MgZn2S3 (Imm2), (010) face, slab thickness = 17.4 Å by WC -> E_vac − E_VBM 6.41 eV
ZrSn2S2Se4 (C2/m), isolated sheet, number of layers: 2 by HISS -> computed VBM–CBM gap 1.30 eV
Ba2LaRu6Sb6 (Fmmm) by PET-OMAD-S (machine-learned potential) -> modulus of rigidity (Hill average) 41.13 GPa, VRH Young's modulus 106.7 GPa, maximum zone-centre vibrational frequency of the computational cell 247.6 cm⁻¹, mixing energy relative to BaRu2Sb2 and LaRu2Sb2 in the I4/mmm structure 11.89 meV atom⁻¹, VRH Poisson's ratio 0.297, polycrystalline longitudinal sound velocity 4.080 km/s
MgHN (Ama2), (110) face, slab thickness = 7.0 Å by PBEsol -> surface energy σ 1.05 J m⁻²
Fr2Se3 (Cc), neutral Fr vacancy (VFr) (7-fold site), in the selenium-rich limit, using a cell of 30 atoms by r2SCAN -> defect formation enthalpy ΔHf 0.52 eV
CsLi3Ta3NbS12 (R-3) by MACE-MPA-0 (machine-learned potential) -> θD from elastic constants 319.1 K
NaO3 (sodium ozonide) (Imm2), (100) face, slab thickness = 9.3 Å by LDA (remark: doubtful: the cells may differ in a second way, such as a distortion that only some of them made, so their differences needn't come from the stated change) -> E_vac − EF 5.52 eV
CsVO3 (Pbcm), (010) surface, 12.1 Å film by HSEsol -> E_vac − E_VBM 7.05 eV